Calculated properties

When As4Ga4HgSe (R3m, rhombohedral) is calculated with AMSET without the carriers' screening of phonons (r2SCAN's bands fitted to HSE06's, with spin-orbit coupling), the AMSET-calculated electron mobility μ_e at 600 K is 906 cm²/(V s), the (S²σ)_max (n-type, T = 600 K, AMSET) is 7.4 μW/(cm K²), the n-type Seebeck coefficient S (10¹⁹ cm⁻³, 600 K, AMSET) is -92 uV/K, the maximum figure of merit zT under electron doping at 600 K using an assumed lattice thermal conductivity is 0.34, the electron mobility μ_e at 600 K along the second-highest-mobility axis (AMSET) is 949 cm²/(V s) and the polar optical phonon scattering rate of electrons in the pure crystal at 600 K is 25.1 per ps.